Simulation summary

At the HSE03 level, CaCu4In (space group F-43m) (+0.75% uniaxial strain along [001]) shows a lowest optical phonon at the zone centre (negative if imaginary) of 97.62 cm⁻¹.

At the r2SCAN meta-GGA level, ordered ZnS<sub>0.4</sub>Te<sub>0.6</sub> (space group I-4m2) shows a lowest optical phonon at the zone centre (negative if imaginary) of 46.18 cm⁻¹, a mean lattice thermal conductivity at 300 K of 8.774 W/(m K), a lattice thermal conductivity across the c axis at 300 K of 10.20 W/(m K) and a mean lattice thermal conductivity at 300 K with a single isotope of each element of 9.023 W/(m K).

At the HSE06 hybrid DFT level, cubic BaOsO<sub>3</sub> (at 8 gigapascals) (remark: without LO-TO splitting) shows a highest zone-center phonon of 643 cm⁻¹.

At the DFT (PBEsol) level, ordered Sn<sub>0.8</sub>Ge<sub>0.2</sub>Te (space group R-3m) shows a formation energy of -0.25 eV per atom.

At the r2SCAN meta-GGA level, BeMg<sub>3</sub>Se<sub>2</sub>Te<sub>2</sub> (space group Pmm2) shows a computed smallest direct gap of 2.632 eV.

At the WC level, ScGaAlN<sub>3</sub> (space group Imm2) shows a hole mass (harmonic mean over directions) of 0.507 m_e.

According to GW (G₀W₀@HSE06), CaMnF<sub>6</sub> (space group R-3m) (lattice parameters set to SrMnF<sub>6</sub> values) has a computed band gap of 7.58 eV.

According to rVV10, ordered PtS<sub>0.5</sub>Se<sub>1.25</sub>Te<sub>0.25</sub> (space group P3m1) ((0001) plane strained biaxially by +0.5%) has a lowest optical phonon at the zone centre (negative if imaginary) of 23.02 cm⁻¹.